Crystal & Symmetry & Case & Functional & Result \\
\hline
ScIr2Ga4 & R-3m & - & DFT-PBEsol & near-Fermi-level density of states (DOS, window half-width ≈ 0.4 eV) 0.453 states/eV per atom \\
(0 1 0) PtGeTe surface & #29 & 6.3 Å film & DFT-HSE06 & EA 4.51 eV \\